When Ga substituting for In in Ir3InAl2 [P4/mmm] (1 in 4) is calculated with DFT (r2SCAN), the lattice parameter a is 2.979 angstrom, the c is 9.690 angstrom, the average bond length at the dopant site (14 nearest neighbors) is 2.916 angstrom and the relative variation of the volume per atom is -1.540 %.

When the (010) surface of ScIn3S6 [P21/m] (5.7 Å film) is calculated with DFT (PBEsol), the ionization potential is 6.3 eV.

When a substitutional Ga impurity at the Ge site in ZrCuGe [I4/mmm, tetragonal] (25% Ga) is calculated with DFT (r2SCAN), the electronic density of states near the Fermi level (within about 0.4 eV) is 0.421 states/eV per atom.

When the neutral Sb vacancy in ordered InP0.75Sb0.25 [Pmm2, orthorhombic] (32-atom cell, from the pure elements) is calculated with hybrid DFT (HSE06) (remark: doubtful: it includes the strain energy of another functional's geometry), the formation energy is 2.2 eV.

When a (101)-oriented film of YAuBi2 (about 8 Å thick ({112} on the underlying tetragonal axes)) is calculated with DFT (PBEsol), the electronic density of states near the Fermi level (within about 0.2 eV) is 0.495 states/eV per atom.

We ran r2SCAN+SOC on Y6C2N [C2/m, monoclinic] and found that its electronic density of states near the Fermi level (within about 0.4 eV) is 0.692 states/eV per atom.

We ran DFT (PBEsol) on a substitutional Fe impurity at the Mo site in W2MoAl [Ama2, orthorhombic] (1 in 8) and found that its electronic density of states near the Fermi level (within about 0.4 eV) is 0.474 states/eV per atom.

We ran rMS-RPBEl on ordered SrMg0.5Zn0.5(110) surface [P4/mmm, tetragonal] (8.2 Å film) and found that its work function φ is 2.5 eV.

We ran hybrid DFT (HSE06) on NbRu6Al5(001) surface [Immm, orthorhombic] (6.4 Å film) and found that its computed band-gap energy is 0.0 eV.

When Zr3Fe2Cu(110) surface [P4/mmm, tetragonal] (4.4 Å film) is calculated with hybrid DFT (HSE06), the work function φ is 3.7 eV.

We ran hybrid DFT (HSE06) on Pb substituting for Sb in LaNiSb [P63/mmc] (1 in 8) and found that its electronic density of states near the Fermi level (within about 0.4 eV) is 0.238 states/eV per atom.

When NaAlSi(100) surface [P4/nmm, tetragonal] (10.3 Å film) is calculated with PET-OMAD-S (machine-learned potential), the surface formation energy is 0.7 J/m².